1. cubic NbC: r2SCAN (remark: doubtful) e-ph coupling constant 1.035, mean free path l$_{e}$ of conduction electrons at 300 K 3.060 nm [measured: electron–phonon coupling constant = 0.7 (NaCl type, by McMillan's formula, derived from measured Tc and Debye temperature)]